[DFT (LDA)] ZrMgO3 in Pm-3m: theoretical E_g^dir = 1.055 eV
[DFT-r2SCAN] CuCl2, 2D form, uniaxially strained in-plane by +1.5%, normal to a shortest lattice vector (remark: doubtful): valence band maximum below the vacuum level = 7.07 eV